First-principles data

ordered Sn$_{0.5}$Si$_{3.5}$GeC$_3$ (Pm), neutral carbon monovacancy (site 5 of 6), 32-atom cell, from the pure elements by DFT (r2SCAN) → ΔE$_f$ 2.17 eV
Fe3Sn (P63/mmc), (0001) surface, 4.3 Å film by DFT (PBEsol) → net magnetization 1.81 Bohr magnetons per atom
ordered Hf$_{0.75}$Zr$_{0.25}$O$_2$ (I$\bar{4}$2m) by HSE06@PBE → calculated band gap 6.39 eV
MgZn2S2Se (P3m1), neutral Mg vacancy, 24-atom cell by DFT (PBE) (remark: doubtful: the moment doesn't fit the electron count, so bands are partly filled on this k-mesh) → total magnetic moment per cell 1.442 μ_B, maximum local spin moment 0.188 μ_B